Computed values

AM05 predicts that Zr2Ti3N5 [R-3m] (+1% biaxial strain in the (0001) plane, other dimensions held) has a density of states within about 0.2 eV of the Fermi energy of 0.394 states/eV per atom, a strain energy per atom of 4.057 meV atom⁻¹ and a mean in-plane stress σ∥ (positive = tensile) of 6.056 GPa. LDA predicts that TiMoS4 (titanium molybdenum sulfide) [P-6m2] (+1.5% [11-20]/[1-100] shear strain) (remark: doubtful) has a density of states within about 0.2 eV of the Fermi energy of 0.201 states/eV per atom. PBE gives GeSiCSn [Cm] (+1.5% uniaxial strain along [001], other dimensions held) a density of states within about 0.2 eV of the Fermi energy of 0.283 states/eV per atom. r2SCAN gives Mo2Co [Fm-3m] a density of states within about 0.2 eV of the Fermi energy of 1.224 states/eV per atom and an average vF of 3.424 10⁵ m/s. LDA predicts that CrZrCaSrO6 [Pmmm] has a density of states within about 0.2 eV of the Fermi energy of 0.342 states/eV per atom, a spin polarization near the Fermi level of 100 % and a maximum local spin moment of 1.735 μB. PBEsol predicts that ordered PtPdGe0.5Si1.5 [Pm] has a density of states within about 0.2 eV of the Fermi energy of 0.288 states/eV per atom. r2SCAN predicts that TiCu [Amm2] (-3% uniaxial strain along [100], other dimensions held) has a density of states within about 0.2 eV of the Fermi energy of 0.929 states/eV per atom, a strain energy per atom of 8.111 meV atom⁻¹ and a stress along the uniaxial loading direction (positive for tension) of -5.896 GPa. WC predicts that NbHfCN [P3m1] (constrained to the TaNbCN lattice) has a density of states within about 0.2 eV of the Fermi energy of 0.639 states/eV per atom and an average vF of 3.094 10⁵ m/s. r2SCAN+rVV10 predicts that ZrVN2 (zirconium vanadium nitride) [P-6m2] has a density of states within about 0.2 eV of the Fermi energy of 0.476 states/eV per atom. r2SCAN+D4 predicts that Al2Se2Te [R3m] has a density of states within about 0.2 eV of the Fermi energy of 0.193 states/eV per atom. PBE+D3(BJ) gives ordered NbSe1.5Te0.5 [P3m1] (-1% (0001) biaxial strain) a density of states within about 0.2 eV of the Fermi energy of 0.861 states/eV per atom, a strain energy per atom of 2.634 meV atom⁻¹ and a mean in-plane stress σ∥ (positive = tensile) of -1.858 GPa. PBE+SOC gives α-zirconium [P6_3/mmc] a density of states within about 0.2 eV of the Fermi energy of 1.026 states/eV per atom and an average vF of 3.230 10⁵ m/s. PBE+D3(BJ) gives SbVAs2F2 [P-6m2] a density of states within about 0.2 eV of the Fermi energy of 0.366 states/eV per atom. PBE predicts that Ir2PtNiSi4 (iridium platinum nickel silicide) [Pm] (-1% (001) biaxial strain) has a density of states within about 0.2 eV of the Fermi energy of 0.198 states/eV per atom. LDA gives ReSTe [P-6m2] a density of states within about 0.2 eV of the Fermi energy of 0.845 states/eV per atom. PBEsol gives FeNiB2 (iron nickel boride) [Pmc2_1] (uniaxial strain ε = -1.6% along [010]) (remark: doubtful) a density of states within about 0.2 eV of the Fermi energy of 0.228 states/eV per atom. rev-vdW-DF2 gives the Ag-In compound AgIn2 [I4/mmm] (relaxed from Fmmm) a density of states within about 0.2 eV of the Fermi energy of 0.432 states/eV per atom, an average vF of 11.51 10⁵ m/s and a structural energy difference relative to the I4/mmm form of 0.00 meV atom⁻¹. LDA gives ordered TiTe0.25S0.75 [P-6m2] (+4.5% [1-100]/[11-20] shear strain) a density of states within about 0.2 eV of the Fermi energy of 0.648 states/eV per atom. PBE gives Hf3BC2 [I4/mmm] a density of states within about 0.2 eV of the Fermi energy of 0.269 states/eV per atom, a Hill-averaged shear modulus GH of 148.4 GPa, a Young's modulus (Voigt–Reuss–Hill average) of 361.3 GPa, an elastic stiffness constant C11 of 398.4 GPa, an elastic stiffness constant C12 of 142.8 GPa and an elastic stiffness constant C13 of 92.65 GPa. r2SCAN+rVV10 predicts that Ti5Te4 (titanium telluride) [I4/m] (8 GPa) has a density of states within about 0.2 eV of the Fermi energy of 0.627 states/eV per atom. PBE predicts that NbWS4 (niobium tungsten sulfide) [P-6m2] has a density of states within about 0.2 eV of the Fermi energy of 0.419 states/eV per atom. LDA gives ordered Pt2Si0.5Ge2.5 [Imm2] a density of states within about 0.2 eV of the Fermi energy of 0.466 states/eV per atom. PBE predicts that Pd5ZnSe [P4/mmm] has a density of states within about 0.2 eV of the Fermi energy of 0.254 states/eV per atom. PBEsol predicts that NiZnSb (nickel zinc antimonide) [F-43m] has a density of states within about 0.2 eV of the Fermi energy of 0.371 states/eV per atom and an average vF of 8.585 10⁵ m/s.